Simulation summary

At the a dielectric-dependent hybrid+SOC level, the junction between PbTi₀.₇₅Zr₀.₂₅O₃ and KNbO₃ on a (001) GdScO₃ substrate (remark: this method failed a lab check: barrier for electrons) shows a band offset CBM(KNbO₃) − CBM(PbZr₀.₂₅Ti₀.₇₅O₃) of -0.443 eV.
According to r²SCAN+rVV10, ZrGe(001)/BaTe₂(101) (remark: this method failed a lab check: work of separation) has a work of separation of 1.43 J m-2.